Calculated properties

ScVAu4 [P4/mmm], neutral V vacancy, 24-atom cell, from the pure elements | HSE06 (remark: doubtful: it includes the strain energy of another functional's geometry) | defect formation enthalpy ΔHf: 2.02 eV
CuHf2Bi3 [P-4m2], Hf_i[0], 24-site supercell, all Δμ = 0 relative to the elemental phases | PBEsol | defect formation enthalpy ΔHf: 1.36 eV
Sr2SbBr [I4_1/amd] | OFR2 | orientationally averaged effective hole mass (harmonic average): 0.501 m0
ordered GeMgSe1.5Te0.5 [Cm] | PBEsol | ΔEf: -0.65 eV per atom
Rb2K4Tl2SeCl7 [P1], far pair | HSE06 | theoretical largest gap near EF: 3.091 eV | theoretical HOMO-LUMO energy gap ΔEHL: 3.091 eV | binding energy Eb of the defect pair (negative for attraction): -1.773 eV
CoAsO4 [C2/m] | rVV10 | CBM effective mass: 1.03 m0
CoPt2Pd2 [I4/mmm] | AM05 | magnetization M: 0.61 μB/atom
Sr3Ni4Cu4 [I-42m], Y substituting for Sr, 1 in 9 | HSE06 | substitution energy E_sub: -0.62 eV
YPt2Al3 [P-3m1], Sn_Al, site fraction 1/27 | r2SCAN | DOS within ~0.4 eV of EF: 0.347 states/eV per atom
ordered Hf0.25Zr0.75NiGe [Pm] | r2SCAN | mean bond length at the Hf site for 16-fold coordination: 3.036 angstrom | mean bond length at the Zr site for 16-fold coordination: 3.046 angstrom
TaGe2 [P3_112], V_Ge[0], supercell of 27 atoms, under germanium-rich conditions | r2SCAN (remark: doubtful: it includes the strain energy of another functional's geometry) | defect formation enthalpy ΔHf: 1.06 eV
Y6N5F [C2/m] | PBEsol | softest optical mode frequency at q = 0 (negative if unstable): 153.7 cm^-1
BeZn4Se3Te2(100) surface [Imm2], 8.1 Å thick film | MS-PBEl | theoretical min. direct gap: 1.983 eV
Hf3PtSe8 [C2/m] | HSE06+D3 | mean layer spacing: 6.352 angstrom
ordered K0.5Na0.5SnCl3 [R3], V_Sn[0] (6-fold site), 40-site supercell | HSE06 | theoretical HOMO-LUMO energy gap ΔEHL: 1.273 eV
Au4Si(110) surface [I-42m], 15.9 Å thick film | r²SCAN+SOC (remark: doubtful: it includes the strain energy of another functional's geometry) | surface energy γ: 0.94 J/m^2
Ta2VO6 [P4_2/mnm] | r2SCAN (remark: not the ground state) | largest local magnetic moment (spin contribution): 2.444 Bohr magnetons
Sc3Ir2In3 [P-62m] | r2SCAN | unit cell dimension a: 7.451 angstrom | unit-cell parameter c: 3.291 angstrom
Ba2Ga3Sn [Pmm2], Zn substituting for Sn, 1 in 4 | PET-MAD-S 1.6 (machine-learned potential) | substitution energy E_sub: 0.98 eV
V5W4Ru [P4/mmm] | BEEF-vdW (remark: doubtful: it includes the strain energy of another functional's geometry) | ΔEf: -0.13 eV per atom
Sr4IrO6 [R-3c], Sn substituting for Ir, 1 in 4 | LDA | total spin magnetic moment of the cell: 3 Bohr magnetons | largest local magnetic moment (spin contribution): 0.607 Bohr magnetons
YTiCu6 [Pmm2] | PBEsol | DOS within ~0.4 eV of EF: 0.576 states/eV per atom
KCuS [Pnma] | r²SCAN+D3(BJ)-ATM | CBM effective mass: 0.51 m0
PbO2 [Pnma], Mn_Pb, site fraction 1/8 | PBEsol | substitution energy E_sub: -1.83 eV